DFT results

Task: estimate the r²SCAN result for LaBN2 in P-1 (at a temperature of 300 K).
Answer: median heat-carrier MFP 36 nm, median speed of heat-carrying phonons 2.7 km/s and median phonon lifetime (heat-carrying modes) 11 ps

Task: estimate the r²SCAN result for delafossite CuInO2 (at a temperature of 300 K).
Answer: median heat-carrier MFP 150 nm, median speed of heat-carrying phonons 2.8 km/s and median phonon lifetime (heat-carrying modes) 43 ps

Task: estimate the r²SCAN result for Pd3(AsO4)2 in P-1 (at a temperature of 600 K).
Answer: median heat-carrier MFP 29 nm, median speed of heat-carrying phonons 2.6 km/s and median phonon lifetime (heat-carrying modes) 9.2 ps

Task: estimate the r2SCAN+rVV10 result for RbNaS in P4/nmm (at a temperature of 300 K).
Answer: median heat-carrier MFP 26 nm, median speed of heat-carrying phonons 2.0 km/s and median phonon lifetime (heat-carrying modes) 11 ps

Task: estimate the r²SCAN result for GaCr4Se8 in F-43m (at 300 K).
Answer: median heat-carrier MFP 71 nm, median speed of heat-carrying phonons 2.1 km/s and median phonon lifetime (heat-carrying modes) 33 ps

Q: What does r2SCAN+U give for CoGeRuO6 in P-31c (at 600 K)?
A: The median heat-carrier MFP is 14 nm, the median speed of heat-carrying phonons is 3.5 km/s and the median phonon lifetime (heat-carrying modes) is 4.2 ps.

Q: What does r²SCAN give for Nb2GaC MAX phase in P6_3/mmc (at a temperature of 300 K)?
A: The median heat-carrier MFP is 38 nm, the median speed of heat-carrying phonons is 3.2 km/s and the median phonon lifetime (heat-carrying modes) is 13 ps.

Task: estimate the r2SCAN+U result for BaMnGaF7 in C2/c (at a temperature of 300 K).
Answer: median heat-carrier MFP 8.0 nm, median speed of heat-carrying phonons 2.0 km/s and median phonon lifetime (heat-carrying modes) 3.3 ps

Q: What does r²SCAN give for ordered Ga0.5Al0.5P in R3m (at a temperature of 600 K)?
A: The median heat-carrier MFP is 150 nm, the median speed of heat-carrying phonons is 3.6 km/s and the median phonon lifetime (heat-carrying modes) is 39 ps.

Q: What does r2SCAN+rVV10 give for r-BS in R-3m (at a temperature of 300 K)?
A: The median heat-carrier MFP is 270 nm, the median speed of heat-carrying phonons is 5.8 km/s and the median phonon lifetime (heat-carrying modes) is 40 ps.

Task: estimate the r2SCAN+rVV10 result for Sr3InP3 in Pnma (at a temperature of 600 K).
Answer: median heat-carrier MFP 11 nm, median speed of heat-carrying phonons 2.1 km/s and median phonon lifetime (heat-carrying modes) 5.4 ps

Q: What does r²SCAN give for Gd5Lu3O12 in I212121 (at 600 K)?
A: The median heat-carrier MFP is 61 nm, the median speed of heat-carrying phonons is 2.6 km/s and the median phonon lifetime (heat-carrying modes) is 20 ps.

Q: What does r²SCAN give for CdGeAsP in I2_12_12_1 (at a temperature of 300 K)?
A: The median heat-carrier MFP is 250 nm, the median speed of heat-carrying phonons is 2.3 km/s and the median phonon lifetime (heat-carrying modes) is 85 ps.

Task: estimate the r2SCAN+rVV10 result for La4N2Te2Se in C2/m (at a temperature of 300 K).
Answer: median heat-carrier MFP 16 nm, median speed of heat-carrying phonons 1.9 km/s and median phonon lifetime (heat-carrying modes) 9.6 ps

Q: What does r2SCAN+U give for AlCrO3 in R-3 (at a temperature of 600 K)?
A: The median heat-carrier MFP is 26 nm, the median speed of heat-carrying phonons is 5.2 km/s and the median phonon lifetime (heat-carrying modes) is 4.5 ps.

Task: estimate the r²SCAN result for beta-SbO2 in C2/c (at a temperature of 300 K).
Answer: median heat-carrier MFP 74 nm, median speed of heat-carrying phonons 3.0 km/s and median phonon lifetime (heat-carrying modes) 22 ps

Q: What does r²SCAN give for MnTiVSe4 in Cm (at a temperature of 600 K)?
A: The median heat-carrier MFP is 9.3 nm, the median speed of heat-carrying phonons is 2.4 km/s and the median phonon lifetime (heat-carrying modes) is 3.7 ps.

Task: estimate the r²SCAN result for BaHfGe2O7 in C2 (at a temperature of 600 K).
Answer: median heat-carrier MFP 8.5 nm, median speed of heat-carrying phonons 2.7 km/s and median phonon lifetime (heat-carrying modes) 2.9 ps

Task: estimate the r²SCAN result for monoclinic La2SiO5 (at a temperature of 600 K).
Answer: median heat-carrier MFP 15 nm, median speed of heat-carrying phonons 2.9 km/s and median phonon lifetime (heat-carrying modes) 3.7 ps

Task: estimate the r2SCAN+U result for CoGaAlO4 in P41 (at 600 K).
Answer: median heat-carrier MFP 110 nm, median speed of heat-carrying phonons 4.5 km/s and median phonon lifetime (heat-carrying modes) 17 ps

Task: estimate the r²SCAN result for AgMgCr4Se8 in F-43m (at a temperature of 300 K).
Answer: median heat-carrier MFP 120 nm, median speed of heat-carrying phonons 2.0 km/s and median phonon lifetime (heat-carrying modes) 42 ps

Task: estimate the r2SCAN+U result for ordered inverse spinel Mg2MnO4 (at a temperature of 300 K).
Answer: median heat-carrier MFP 130 nm, median speed of heat-carrying phonons 4.7 km/s and median phonon lifetime (heat-carrying modes) 24 ps

Task: estimate the r2SCAN+rVV10 result for Sr2ZnP2 in Ibam (at a temperature of 300 K).
Answer: median heat-carrier MFP 41 nm, median speed of heat-carrying phonons 2.5 km/s and median phonon lifetime (heat-carrying modes) 14 ps

Q: What does r²SCAN give for K5Pr4Si4O16F in I-4 (at a temperature of 600 K)?
A: The median heat-carrier MFP is 14 nm, the median speed of heat-carrying phonons is 2.9 km/s and the median phonon lifetime (heat-carrying modes) is 3.0 ps.